{"compound": "near-interface O dangling bond back-bonded to two Hf for amorphous HfO2 on monolayer WS2", "system": "1.2 Å into the amorphous HfO2 from interface 2", "method": "r2SCAN+rVV10", "remark": "one site in one model; one charge is only metastable; the defect moves or rebonds away from this site; the same calculation in HSE06 missed its lab check", "transition level above valence band of monolayer WS2 (+1/-1) [eV]": -0.20}